DFT results

dielectric-dependent r2SCAN hybrid on r2SCAN geometries run on Si in Fd-3m, interstitial Li at the Frank partial of interstitial type, Burgers vector 1/3⟨111⟩, line along ⟨110⟩, fault plane (111), core structure: 5/7 ring, with every atom fourfold, one defect per 15.4 Å of line (remark: the same calculation in r2SCAN missed its lab check) finished: binding energy to the dislocation (positive if they attract, charge +1) = 0.30 eV
HSE06 on r2SCAN geometries run on silicon carbide (SiC) in P63mc, substitutional Sn on the Si site at the C core of the basal 90° Shockley partial dislocation, 4H polytype, Burgers vector 1/3⟨1-100⟩, line along ⟨11-20⟩, glide plane (0001), core structure: glide set, with the single-period reconstruction, one defect per 12.3 Å of line (remark: the same calculation in r2SCAN missed its lab check in Si; the clean core has a lower form, which was corrected for) finished: binding energy to the dislocation (positive if they attract, charge 0) = 0.89 eV
HSE06 on r2SCAN geometries run on GaP in F-43m, Si on Ga's site at the P core of the perfect 60° dislocation, Burgers vector 1/2⟨110⟩, line along ⟨110⟩, glide plane (111), core structure: glide set, with a 5/7 ring and a single period, one defect per 15.4 Å of line (remark: the same calculation in r2SCAN missed its lab check in Si; includes the potential of a charged line, which depends on the cell) finished: binding energy to the dislocation (positive if they attract, charge +1) = 0.64 eV